{"formula": "As vacancy close to the interface between Al2O3 and the As-terminated In0.5Ga0.5As(001) surface", "case": "3.8 Å from interface 1 toward the In0.5Ga0.5As bulk, top As-terminated (001) In0.5Ga0.5As/Al2O3 boundary, bonds to 2 Ga + 2 In", "xc": "HSE06", "remark": "one site in one model; one charge is only metastable; includes a wider rearrangement of the stack; this method missed its lab check", "trap energy E_T − E_V for the +2/+1 transition, with respect to the a-Al2O3 valence band [eV]": 3.37, "CTL (+2/+1) depth below the a-Al2O3 CBM [eV]": 2.07, "thermodynamic charge transition level ε(+1/0) referenced to the In0.5Ga0.5As valence band maximum [eV]": 0.59, "(+1/0) charge transition level below the CBM of In0.5Ga0.5As [eV]": -0.07, "trap energy E_T − E_V for the +1/0 transition, with respect to the a-Al2O3 valence band [eV]": 4.66, "CTL (+1/0) depth below the a-Al2O3 CBM [eV]": 0.78}
{"formula": "an O vacancy near the interface of amorphous Al2O3 on amorphous SiO2", "case": "5.2 Å into the amorphous Al2O3 from interface 1", "xc": "HSE06", "remark": "one site in one model; the glass itself may hold the carrier; includes a wider rearrangement of the stack; the carrier is trapped on other atoms nearby; a lower structure may be missing; this method missed its lab check", "trap energy E_T − E_V for the +2/0 transition, with respect to the a-Al2O3 valence band [eV]": 4.47}